DFT results

- SO2 (space group Aea2): evGW0@r²SCAN calculated E_g (direct) 8.177 eV